Formula  System  Functional  Remark  E_max of the proposed path vs. gas-phase reactant [eV]
dissociation of adsorbed RhCl(CO)2 into adsorbed Rh(CO)2 and Cl on CH3-precovered Al/Rh-terminated RhAl(110) (5.9 CH3/nm²)  slab area 1.01 × 10⁻¹⁴ cm² per cell  r2SCAN+rVV10//rev-vdW-DF2  the same calculation in rev-vdW-DF2 missed its lab check on clean surfaces' barriers; any barrier to entering the layer is left out; no saddle, as the path falls straight to the products; the top lies below the separated reactants or products  -2.93
reaction IrCl3* → IrCl2* + Cl* on Si-terminated IrSi(011) (axes b < a < c) precovered with 12.7 H per nm²  slab area 1.57 × 10⁻¹⁴ cm² per cell  optB88-vdW//rev-vdW-DF2  the same calculation in rev-vdW-DF2 missed its lab check on clean surfaces' barriers; the barrier may be too high, as the path starts above the reactants' lowest state; no saddle, and the path may rise further  -2.96
SiH(CH3)3* decomposition to Si(CH3)3* and H* on the (0001) face of ruthenium carrying 2.5 acetylacetonate groups per square nanometer  1.59 nm² cell, acac: acetylacetonate  r2SCAN+rVV10//rev-vdW-DF2  the same calculation in rev-vdW-DF2 missed its lab check on clean surfaces' barriers; the barrier may be far too high, as the top wasn't joined to the reactant; any barrier to entering the layer is left out; no saddle, as the path falls straight to the products  -0.30
elementary step WO2* → WO* + O* on Si-terminated WSi2(112) (tetragonal phase) at an initial O* coverage of 12.1 nm⁻²  slab area 1.24 × 10⁻¹⁴ cm² per cell  r2SCAN+rVV10//rev-vdW-DF2  the same calculation in rev-vdW-DF2 missed its lab check on clean surfaces' barriers; the surface itself rearranges; the layer rearranges into a higher form than its reference, and a lower one may exist; may include a further rebuilding of the surface; any barrier to entering the layer is left out; no saddle, and the path may rise further  -3.92
the reaction Ti(CH3)Cl3* → Ti(CH3)Cl2* + Cl* on Al-terminated γ-TiAl(110) precovered with 6.6 C2H5 per nm²  1.37 nm² cell  r2SCAN+rVV10//rev-vdW-DF2  the same calculation in rev-vdW-DF2 missed its lab check on clean surfaces' barriers; the barrier may be far too high, as the path may not begin at the reactant's lowest pose; the surface itself rearranges; the layer rearranges into a higher form than its reference, and a lower one may exist; may include a further rebuilding of the surface; the barrier may be far too high, as the top wasn't joined to the reactant; no saddle, as the path falls straight to the products; the slab's lower magnetic state isn't used  1.05
surface reaction SiH2I2_ad → SiHI2_ad + H_ad on Si-terminated TaSi2(10-12) in the presence of 7.9 coadsorbed Br per nm²  slab area 1.53 × 10⁻¹⁴ cm² per cell  optB88-vdW//rev-vdW-DF2  the same calculation in rev-vdW-DF2 missed its lab check on clean surfaces' barriers; the layer has a lower arrangement that the search missed; the surface itself rearranges; the layer rearranges into a higher form than its reference, and a lower one may exist; may include a further rebuilding of the surface; the barrier may be far too high, as the top wasn't joined to the reactant; no saddle, as the path falls straight to the products  1.79
elementary step Al(CH3)2Cl* → Al(CH3)Cl* + CH3* over the Al termination of Al3Ta(110) in the presence of preadsorbed tantalum (17.9 atoms/nm²)  slab area 1.4 × 10⁻¹⁴ cm² per cell  RPBE//rev-vdW-DF2  no saddle, as the path falls straight to the products; further bonds break past the saddle  -2.26
reaction Ru(dmbd)(CO)3* → Ru(CO)3* + dmbd* on Al-terminated RuAl(100) precovered with 22.3 Ru per nm²  1.61 nm² cell, dmbd: 2,3-dimethylbutadiene  rev-vdW-DF2  this method missed its lab check on clean surfaces' barriers; the surface itself rearranges; the layer rearranges into a higher form than its reference, and a lower one may exist; the search may have missed a lower arrangement of the layer; no saddle was found on the path  -5.29
reaction Co(Me-amd)2* → Co(Me-amd)* + Me-amd* on Si-terminated CoSi2(111) precovered with 5.4 CH3 per nm²  1.49 nm² cell, Me-amd: N,N'-dimethylacetamidinate  rev-vdW-DF2  this method missed its lab check on clean surfaces' barriers; the barrier may be far too high, as the path may not begin at the reactant's lowest pose; the surface itself rearranges; the barrier may be far too high, as the top wasn't joined to the reactant; no saddle, as the path falls straight to the products  -2.48
the reaction SiH2F2* → SiHF2* + H* on Ir(100)  -  optB88-vdW//rev-vdW-DF2  the same calculation in rev-vdW-DF2 missed its lab check; it probably has a faster way to split; no saddle, as the path falls straight to the products; a reactant or product has no intact minimum  -0.31